First-principles data

C2CaV2 (space group I4/mmm, No. 139)
functional: the learned potential PET-OMATPES, at its own relaxed structure and not DFT's
volume V after geometry optimisation with a machine-learned force field: 13.75 Å³ per atom
MLFF-predicted E_form after MLFF relaxation: -0.260 eV/atom
MLIP energy above competing phases (MLIP-relaxed structures): 227 meV atom⁻¹

CuPtS2 (space group Pmmm, No. 47)
functional: the learned potential PET-MAD, at its own relaxed structure and not DFT's
volume V after geometry optimisation with a machine-learned force field: 18.18 Å³ per atom
MLFF-predicted E_form after MLFF relaxation: -0.344 eV/atom
MLIP energy above competing phases (MLIP-relaxed structures): 67 meV atom⁻¹

In2W3O8 (space group P63mc)
functional: the learned potential PET-MAD, at its own relaxed structure and not DFT's
volume V after geometry optimisation with a machine-learned force field: 12.10 Å³ per atom
MLFF-predicted E_form after MLFF relaxation: -1.815 eV/atom
MLIP energy above competing phases (MLIP-relaxed structures): 127 meV atom⁻¹

Li7O3 (space group Immm, No. 71)
functional: the learned potential PET-MAD, at its own relaxed structure and not DFT's
volume V after geometry optimisation with a machine-learned force field: 11.09 Å³ per atom
MLFF-predicted E_form after MLFF relaxation: -1.584 eV/atom
MLIP energy above competing phases (MLIP-relaxed structures): 213 meV atom⁻¹